DFT results

Lu3Sc2Al3O12 (lutetium scandium aluminum oxide) [#230] was studied in r2SCAN, where its dn_avg/dP equals 0.49 10⁻³ per GPa, its maximum stress-optic coefficient equals 2.24 per TPa, its maximum acousto-optic figure of merit M_2 for longitudinal waves equals 0.15 10⁻¹⁵ s³/kg and its max. Brillouin FOM (n⁷p²/ρv) equals 13.5 10⁻⁹ m² s/kg. Within r2SCAN, Be3Al2Th3O12 (beryllium aluminum thorium oxide) [#230] is found to have a dn_avg/dP of 0.55 10⁻³ per GPa, a maximum stress-optic coefficient of 1.53 per TPa, a maximum acousto-optic figure of merit M_2 for longitudinal waves of 0.12 10⁻¹⁵ s³/kg and a max. Brillouin FOM (n⁷p²/ρv) of 10.7 10⁻⁹ m² s/kg.